Computed values

Crystal  Space group  Method  Result
Ca1 Fe1 H8 Zn2  P-3, #147  hybrid DFT (HSE06)  calculated band gap Eg 3.1 eV
Ag1 Si1 Y2  Amm2, #38  DFT (r2SCAN)  Ag–Si nearest-neighbor distance 2.72 Å; Y–Si nearest-neighbor distance 3.02 Å; Y–Ag nearest-neighbor distance 3.04 Å
As2 La1 Mn1 Ru1  I-4m2, #119  DFT (r2SCAN)  formation energy per atom -0.9 eV atom⁻¹
Ge2 Sc5  C2/c, #15  DFT (r2SCAN)  density of states at the Fermi level 0.58 per eV per atom
Ge2 Ni3  R-3m, #166  DFT (r2SCAN)  density of states at the Fermi level 0.60 per eV per atom
C18H10F2N2O4  P-1, #2  r²SCAN+rVV10  valence-band separation Ev1 − Ev2 0.36 eV
Bi3 Sb2 Te2  C2/m, #12  r²SCAN+rVV10  average QTAIM atomic volume of Bi 30.6 Å3; average QTAIM atomic volume of Sb 36.2 Å3; average QTAIM atomic volume of Te 39.6 Å3
Cu1 Ga1 La1 Y1  F-43m, #216  DFT (r2SCAN)  Cu 3d orbital occupancy per atom 9.7; DOS-weighted average of E − EF over occupied Cu 3d states -2.94 eV; Ga 4s orbital occupancy per atom 1.2; DOS-weighted average of E − EF over occupied Ga 4s states -6.10 eV; Ga 4p orbital occupancy per atom 2.4; DOS-weighted average of E − EF over occupied Ga 4p states -1.54 eV